Simulation summary

Task: estimate the GGA-PBEsol result for SnC (P63mc) (-0.8% uniaxial strain along [11-20]).
Answer: volume per atom 15.8 Å^3/atom

Q: What does r²SCAN give for La6Co2Pt (P-31m, trigonal) (keeping the La6Co2Ni lattice)?
A: The DOS within ~0.2 eV of E_F is 0.950 states/eV per atom, the isotropic shear modulus μ (Hill approximation) is 7.59 GPa, the polycrystalline Young's modulus (Hill) is 20.62 GPa, the elastic constant C11 is 49.04 GPa, the elastic constant C12 is 20.00 GPa and the elastic constant C13 is 13.48 GPa.

Q: What does r²SCAN give for Cu2CaSiS3Se (Cm)?
A: The transverse wave speed c_T in a polycrystalline solid is 2.350 km/s and the elastic-constant Debye temperature T_D is 288.4 K.

Q: What does HSE give for NbMnPt4Al2 (P4/mmm, tetragonal) (remark: not the ground state)?
A: The DOS within ~0.4 eV of E_F is 0.299 states/eV per atom, the near-E_F spin polarization is -8.54 % and the maximum spin magnetic moment on a single atom is 4.304 μ_B.